First-principles data

Calculations on AmCl3 (space group P6_3/m) with r2SCAN meta-GGA (remark: doubtful) yield a DOS within ~0.2 eV of EF of 1.030 states/eV per atom and a spin polarization near the Fermi level of 100 %.